DFT results

Cs2AgGe3Sb (space group P213, no. 198) / r2SCAN meta-GGA / shear elastic modulus 12 GPa / Young's modulus 30 GPa